Calculated properties

At the PBEsol level, V_{Mo}^0 in MoPd4 intermetallic (space group I4/m, #87) (30-atom cell, Mo-rich) shows a defect formation energy of 2.39 eV. According to MACE-MPA-0 (machine-learned potential), V_{Zn}^0 (site 2 of 8) in Zn2SeTe (space group R3m, #160) (48-atom cell, from the pure elements) has a defect formation energy of 2.15 eV. According to PET-MAD-S 1.6+D3(BJ) (machine-learned potential), Ag_{Na}^0 in sodium silver sulfide (NaAg3S2) (space group Fd-3m, #227) (24-atom cell, from the pure elements) has a defect formation energy of 2.22 eV. At the PET-OMAD-S (machine-learned potential) level, V_{N}^0 in Hf8C5N3 (space group R-3m, #166) (32-atom cell, from the pure elements) shows a defect formation energy of 4.04 eV. According to r²SCAN, a neutral Rh vacancy (site 2 of 3) in Rh3Cu (space group C2/m) (32-atom cell, Cu-rich) has a defect formation energy of 1.53 eV. At the PBEsol level, V_{Mg}^0 in RbMg4Bi3 intermetallic (space group P4/mmm, #123) (32-atom cell, from the pure elements) (remark: doubtful) shows a defect formation energy of 1.59 eV. According to r²SCAN-L, a neutral F vacancy (5-fold site) in FrTl2F7 (space group Cmmm) (30-atom cell, from the pure elements) (remark: doubtful: it includes the strain energy of another functional's geometry) has a defect formation energy of 2.79 eV. According to HSE06, O_{i}^0 in Y6PtIn2 intermetallic (space group P-62m, #189) (27-atom cell, from the pure elements) (remark: doubtful: it includes the strain energy of another functional's geometry) has a defect formation energy of -5.87 eV. According to PBEsol, a neutral Mg vacancy (next to 3 Au, 1 Mg and 12 Zn) in Mg3AuZn8 (space group Cm) (36-atom cell, from the pure elements) has a defect formation energy of 1.27 eV. At the r²SCAN level, H_{i}^0 in tin titanium fluoride (SnTiF6) (space group C2/c, #15) (48-atom cell, from the pure elements) shows a defect formation energy of 0.92 eV. At the PBEsol level, a neutral O vacancy (site 4 of 4) in Mg2CuAs2O8 (space group P-1) (26-atom cell, from the pure elements) shows a defect formation energy of 2.87 eV. According to PET-OMAD-S (machine-learned potential), a neutral Al-on-Zn antisite (next to 3 Al and 6 Mg) in MgZnAl (space group P31m) (27-atom cell, from the pure elements) has a defect formation energy of 0.39 eV. According to PBEsol, Al_{Sb}^0 (next to 4 Ga) in Ga3AlAs2Sb2 (space group Pm, #6) (32-atom cell, from the pure elements) has a defect formation energy of 1.47 eV. At the LDA level, a neutral N-on-As antisite (site 2 of 3) in Ga8NAs7 (space group R3) (32-atom cell, from the pure elements) (remark: doubtful: it includes the strain energy of another functional's geometry) shows a defect formation energy of 0.08 eV. At the HSE06 level, a neutral Se vacancy (site 3 of 3) in La4CSe3 (space group P2/c) (32-atom cell, from the pure elements) (remark: doubtful: it includes the strain energy of another functional's geometry) shows a defect formation energy of 4.81 eV. According to HSE06, V_{Sn}^0 in La3Rh2PtSn3 intermetallic (space group P31m, #157) (27-atom cell, from the pure elements) (remark: doubtful: it includes the strain energy of another functional's geometry) has a defect formation energy of 2.36 eV. According to r²SCAN, a neutral Se-on-Te antisite in Zn4S2SeTe (space group P-4m2) (32-atom cell, from the pure elements) has a defect formation energy of -0.76 eV. At the PET-OMat-S (machine-learned potential) level, V_{Pb}^0 (site 1 of 3) in Mg2Pb3S3Se2 (space group Cm, #8) (30-atom cell, from the pure elements) shows a defect formation energy of 1.86 eV. At the r²SCAN level, Mg_{i}^0 in CaMg8Al4 intermetallic (space group C2/m, #12) (26-atom cell, from the pure elements) shows a defect formation energy of 2.00 eV. At the LAK level, V_{S}^0 (site 2 of 5) in Mg2Pb4S5Se (space group Pmm2, #25) (24-atom cell, from the pure elements) (remark: doubtful: it includes the strain energy of another functional's geometry) shows a defect formation energy of 2.59 eV. According to PET-OMat-S (machine-learned potential), V_{Si}^0 in chromium silicide (CrSi) (space group P4/nmm, #129) (32-atom cell, Cr-rich) has a defect formation energy of 1.51 eV. At the HSE06 level, a neutral Ni vacancy (site 3 of 3) in Ni7B3 (space group P63mc) (40-atom cell, B-rich) (remark: doubtful: it includes the strain energy of another functional's geometry) shows a defect formation energy of 1.13 eV. According to PBEsol, V_{Hf}^0 in HfBr2I2 (space group P2/c, #13) (30-atom cell, from the pure elements) (remark: doubtful: it includes the strain energy of another functional's geometry) has a defect formation energy of 7.50 eV. At the vdW-DF-cx level, a neutral In vacancy (next to 4 P) in In4NP3 (space group Amm2) (32-atom cell, from the pure elements) (remark: doubtful: it includes the strain energy of another functional's geometry) shows a defect formation energy of 1.27 eV. At the r²SCAN+D3(BJ) level, Te_{Sb}^0 in SbTeI (space group C2/m, #12) (36-atom cell, from the pure elements) shows a defect formation energy of 1.04 eV. According to SCAN+rVV10, a neutral Ni interstitial in Zr3Ti4NiSi8 (space group Pm) (32-atom cell, from the pure elements) (remark: doubtful: it includes the strain energy of another functional's geometry) has a defect formation energy of -0.76 eV. According to PBEsol, V_{Ni}^0 (site 4 of 4) in MnFePt2Ni4 intermetallic (space group Pmm2, #25) (32-atom cell, from the pure elements) has a defect formation energy of 1.96 eV. At the PET-OMat-S (machine-learned potential) level, Te_{Ti}^0 in hafnium titanium telluride (Hf2TiTe6) (space group R-3, #148) (36-atom cell, from the pure elements) (remark: doubtful: it includes the strain energy of another functional's geometry) shows a defect formation energy of 2.97 eV. At the r²SCAN level, Nb_{Mo}^0 (site 1 of 6) in TiNbMo14 intermetallic (space group Cmmm, #65) (32-atom cell, from the pure elements) shows a defect formation energy of -0.26 eV. According to r²SCAN, V_{O}^0 (site 6 of 8) in magnesium cadmium zinc oxide (Mg2CdZnO4) (space group Pm, #6) (64-atom cell, from the pure elements) has a defect formation energy of 4.75 eV. At the r²SCAN level, P_{i}^0 in Al5P4Sb (space group Cm, #8) (30-atom cell, from the pure elements) shows a defect formation energy of 3.00 eV. According to SevenNet-l3i5 (machine-learned potential), V_{Mg}^0 in MgMoFe4 intermetallic (space group F-43m, #216) (24-atom cell, from the pure elements) has a defect formation energy of 1.85 eV.